Simulation summary

## amorphous-phase In2O3, O atom (bonded to 4 In; 2.95 Å from the defect) (the higher in coupling of 2 such) at interstitial H (charge -1; as H on metal; nearest metals In at 1.8 Å, In at 1.9 Å, In at 2.8 Å, In at 2.9 Å and In at 3.5 Å)
r2SCAN results
remark: such values missed their lab check; a learned potential made the glass; usually not the lowest form at this charge
¹⁷O NMR quadrupolar coupling parameter C_Q: -1.71 MHz
asymmetry parameter of the nuclear quadrupole interaction: 0.70

## the reaction CH2CHC* → CHCHC* + H* on Si-terminated Mo3Si(110)
optB88-vdW//rev-vdW-DF2 results
remark: the same calculation in rev-vdW-DF2 missed its lab check
transition-state energy relative to the adsorbed reactant: 0.86 eV

## LaCoSi3 [I4mm], r2SCAN structure
PBEsol + Boltzmann transport with a constant mean free path results
remark: not checked against measurements
three-axis-averaged transverse orbital Δρ/ρ(0) at Bℓ = 100 T nm (ℓ the mean free path): 0.94 %
three-axis-averaged transverse orbital Δρ/ρ(0) at Bℓ = 1000 T nm (ℓ the mean free path): 34 %
orbital LMR at B × MFP = 100 T nm (mean of three axes): 0.37 %
orbital LMR at B × MFP = 1000 T nm (mean of three axes): 11 %

## non-crystalline In–Ga–Zn oxide with [In]:[Ga]:[Zn] = 4:2:3, O atom (bonded to 3 In and 1 Zn; 2.97 Å from the defect) at interstitial H (charge +1; as a hydroxyl; nearest metals Zn at 2.3 Å, Zn at 2.4 Å, Zn at 2.8 Å, In at 2.9 Å and Zn at 2.9 Å)
LAK on r2SCAN geometries results
remark: such values missed their lab check; a learned potential made the glass
¹⁷O NMR quadrupolar coupling parameter C_Q: 2.71 MHz

## monoclinic HfO2 [P21/c], Sr on Hf's site, net spin 0 μB at charge 0 and 1 μB at charge -1, in a metastable form at charge 0
DD-r2SCAN results
remark: one charge is never the lowest (negative U); such values missed their lab check
vertical transition energy for radiative electron capture, initial charge state 0: 0.72 eV

## Cu (copper) [Fm-3m], migration of a substitutional Ta impurity atom into a neighboring V_Cu, 2.53 Å jump with fractional vector 0, 0.5, 0.5
r2SCAN + a wind-force scattering model results
remark: this method missed its lab check; may depend on the cell's size
electron-wind parameter K = ρZ_wind for I ∥ jump vector, counted negative when the wind drives the atom along the electron flow: -574 micro-ohm cm

## the aqueous cleavage of the Si-Si bond of SiH(SiH3)(OH)-SiH3 (a cluster model of silicon) by HF2⁻, 3 further explicit waters, etchant at 1 mol/L, associative path
DLPNO-CCSD(T)/CBS//B3LYP-D4 plus ωB97M-V/SMD solvation results
remark: this method missed its lab check; the change with temperature is unreliable
log10 k (Eyring, per bond, k in s⁻¹, 80 °C, 1 M etchant): 0.3

## Rh(111) (clean surface), ordered monolayer of the thiol C8H18S (R-SH → RS* + ½ H2, R = octyl), 4.02 molecules per nm², 1 per cell
rev-vdW-DF2 results
remark: this kind of calculation missed its lab check
height of the monolayer's topmost atom above that of the uncoated surface, excluding hydrogen atoms: 9.0 Å